First-principles data

At the HSE06 level, cubic Ca$_{2}$SiS$_{4}$ [Fd$\bar{3}$m] shows a calculated smallest direct gap of 1.74 eV. According to r²SCANh, BeScAlS4 [Pnma] has a calculated smallest direct gap of 2.60 eV, a crystal density of 2.74 g/cm3 and a ΔE vs. competing phases of 29 meV atom⁻¹. At the HSE06 level, tetragonal KNaS [P4/nmm] shows a calculated smallest direct gap of 3.54 eV. According to r²SCANh, monoclinic CdS$_{2}$O$_{7}$ [P2$_{1}$/c] has a calculated smallest direct gap of 6.01 eV, a crystal density of 3.42 g/cm3 and a ΔE vs. competing phases of 10 meV atom⁻¹.